Calculated properties

| formula | system | functional | remark | initial-state In 1s core-level binding energy shift relative to the In average in the defect-free film [eV] | initial-state ΔBE(In 1s) vs. the same atom without the defect [eV] |
|---|---|---|---|---|---|
| amorphous oxide with a metal composition of In:Ga:Zn = 1:3:2 | In atom (bonded to 5 O and 1 H; to 6 O without the defect; 1.89 Å from the defect) at an O vacancy holding one H (charge -1; as H on metal; the missing O was bonded to 1 In, 1 Ga and 2 Zn; nearest metals Zn at 1.4 Å, Ga at 1.6 Å, Zn at 2.3 Å, In at 2.4 Å and Ga at 3.4 Å) | DFT-r2SCAN | not checked against measurements; a learned potential made the glass; it may ionize in a larger cell; metals trap two of the electrons, and in HSE06 such forms are almost never as stable as charge +1; without the cell's charged background, about 0.2 eV higher per unit of positive charge; with the core hole its sign may differ | -0.17 | -0.32 |